First-principles data

compound, symmetry, case, functional, remark, result
trigonal S3 Se3 Sn2 Ti1, P3m1, -, rev-vdW-DF2, doubtful, mean density of states in a window of roughly ±0.2 eV centred on E_F 0.096 states/eV per atom
orthorhombic Co1 Nb1 Y1 Zn1, Amm2, -, revPBE, -, mean density of states in a window of roughly ±0.2 eV centred on E_F 0.795 states/eV per atom; average Fermi velocity 2.690 10⁵ m/s
orthorhombic Ge1 Ir1, Pnma, +1% equibiaxial strain in (001), TPSS, -, mean density of states in a window of roughly ±0.2 eV centred on E_F 0.531 states/eV per atom; E_strain 2.499 meV atom⁻¹; mean in-plane stress (negative in compression) 2.502 GPa
trigonal Nb1 W2, P-3m1, -, PBEsol, -, mean density of states in a window of roughly ±0.2 eV centred on E_F 0.443 states/eV per atom; average Fermi velocity 8.202 10⁵ m/s; Drude plasma energy ħω_p averaged over directions 7.772 eV; unscreened plasma energy in the basal plane 7.825 eV; c-axis Drude plasma frequency 7.666 eV; direction-averaged ρλ 7.909 10⁻¹⁶ Ω m²
CuHfTiSb3, Pmm2, -, LDA, -, mean density of states in a window of roughly ±0.2 eV centred on E_F 0.631 states/eV per atom
hexagonal Re1 S4 Ti1, P-6m2, cell parameters taken from WReS4, PBE+D3(BJ), -, mean density of states in a window of roughly ±0.2 eV centred on E_F 0.760 states/eV per atom; spin polarisation near the Fermi level 20.39 %; highest spin magnetic moment among all atomic sites 0.319 μ_B
TiSSe, P-3m1, -, LDA, -, mean density of states in a window of roughly ±0.2 eV centred on E_F 0.286 states/eV per atom
TiSi, Cmmm, +0.5% uniaxial strain along [001], PBE, -, "mean density of states in a window of roughly ±0.2 eV centred on E_F 0.591 states/eV per atom; E_strain 0.211 meV atom⁻¹; uniaxial stress (+ tensile, − compressive) 0.728 GPa"
tetragonal Ba1 Co2 La1 O6, P4/mmm, +2% equibiaxial strain in (001), PBEsol, -, mean density of states in a window of roughly ±0.2 eV centred on E_F 0.734 states/eV per atom; spin polarisation near the Fermi level -74.02 %; E_strain 6.369 meV atom⁻¹; mean in-plane stress (negative in compression) 4.975 GPa
PbGe, P3m1, -, r2SCAN+rVV10, -, mean density of states in a window of roughly ±0.2 eV centred on E_F 0.342 states/eV per atom
orthorhombic Ga1 Ni3 Sb1 Zn3, Amm2, "(001)-plane biaxial strain: +2.4%, cell clamped out of plane", PBEsol, -, mean density of states in a window of roughly ±0.2 eV centred on E_F 0.426 states/eV per atom; E_strain 12.00 meV atom⁻¹; mean in-plane stress (negative in compression) 5.957 GPa
monoclinic Co1 Ni1 Si2, P21, "-3.6% [100] uniaxial strain, lateral dimensions fixed", PBE, -, mean density of states in a window of roughly ±0.2 eV centred on E_F 0.381 states/eV per atom
cubic dipalladium silicide, Fm-3m, +1.5% equibiaxial strain in (001), PBEsol, -, mean density of states in a window of roughly ±0.2 eV centred on E_F 0.460 states/eV per atom; average Fermi velocity 6.754 10⁵ m/s; E_strain -0.870 meV atom⁻¹; mean in-plane stress (negative in compression) 1.694 GPa
monoclinic ordered PtSi0.25Ge0.75, Pm, +3% equibiaxial strain in (001), LAK, -, mean density of states in a window of roughly ±0.2 eV centred on E_F 0.239 states/eV per atom
hexagonal Cu3 Ni1, P-6m2, -, optB88-vdW, -, mean density of states in a window of roughly ±0.2 eV centred on E_F 0.487 states/eV per atom; average Fermi velocity 5.707 10⁵ m/s
monoclinic ordered Zr0.25Hf0.75Si, Pm, +2.4% equibiaxial strain in (001), r2SCAN, -, mean density of states in a window of roughly ±0.2 eV centred on E_F 0.225 states/eV per atom
trigonal As1 Ga2 In2 N3, P3m1, at a pressure of 4 GPa, PBE+D3(BJ), "doubtful: the k-mesh, or the interpolation on it, may be too coarse", mean density of states in a window of roughly ±0.2 eV centred on E_F 0.221 states/eV per atom
monoclinic Al1 Hf3 Si3 Ti1, Pm, -, LDA, -, mean density of states in a window of roughly ±0.2 eV centred on E_F 0.407 states/eV per atom
orthorhombic Cu1 S3 Ta1, Amm2, -, PBE, -, mean density of states in a window of roughly ±0.2 eV centred on E_F 0.399 states/eV per atom
rhombohedral ordered Hf0.5Zr0.5C, R-3m, applied [1-100]–[0001] shear of +4.5%, revPBE, -, mean density of states in a window of roughly ±0.2 eV centred on E_F 0.144 states/eV per atom
rhombohedral Pb1 S3 Sn1, R3m, +2.4% equibiaxial strain in (0001), PBE, "doubtful: the average over energy may be far from the value at the Fermi level itself, and can even change the other way", mean density of states in a window of roughly ±0.2 eV centred on E_F 0.171 states/eV per atom
hexagonal Cl1 Cu1 In1 P1, P-6m2, -, revPBE, -, mean density of states in a window of roughly ±0.2 eV centred on E_F 0.563 states/eV per atom; average Fermi velocity 4.402 10⁵ m/s
tetragonal C1 Fe1 O2 Sr1, P4/mmm, -, PBE, -, mean density of states in a window of roughly ±0.2 eV centred on E_F 0.334 states/eV per atom; spin polarisation near the Fermi level 2.62 %; highest spin magnetic moment among all atomic sites 2.034 μ_B
tetragonal La1 Rh1 Sn3, I4mm, -, rev-vdW-DF2, -, mean density of states in a window of roughly ±0.2 eV centred on E_F 0.364 states/eV per atom
CoPdCu, P-3m1, -, PW91, -, mean density of states in a window of roughly ±0.2 eV centred on E_F 0.925 states/eV per atom; spin polarisation near the Fermi level -61.98 %; highest spin magnetic moment among all atomic sites 1.774 μ_B
cubic C1 Gd3 Sn1, Pm-3m, cell parameters taken from Gd3AlC, PBE, doubtful, mean density of states in a window of roughly ±0.2 eV centred on E_F 0.532 states/eV per atom; spin polarisation near the Fermi level -10.79 %
rhombohedral ordered Sn0.25Si0.75, R-3m, cell parameters taken from GeSi3, PBEsol+SOC, -, mean density of states in a window of roughly ±0.2 eV centred on E_F 0.424 states/eV per atom; average Fermi velocity 9.279 10⁵ m/s
orthorhombic Au1 Pd1 Sn8, C222, -, PBE, -, mean density of states in a window of roughly ±0.2 eV centred on E_F 0.368 states/eV per atom
monoclinic C4 Si3 Ta1, Pm, -, rev-vdW-DF2, -, mean density of states in a window of roughly ±0.2 eV centred on E_F 0.249 states/eV per atom
hexagonal Re1 Ru3, P63/mmc, +2.25% equibiaxial strain in (10-10), r2SCAN, -, mean density of states in a window of roughly ±0.2 eV centred on E_F 0.680 states/eV per atom
hexagonal Au1 Sn1, P63/mmc, cell parameters taken from PtSn, SCAN, -, mean density of states in a window of roughly ±0.2 eV centred on E_F 0.291 states/eV per atom; average Fermi velocity 10.85 10⁵ m/s
trigonal Mo2 Ru1 Si6, P-3m1, -, LDA, -, mean density of states in a window of roughly ±0.2 eV centred on E_F 0.548 states/eV per atom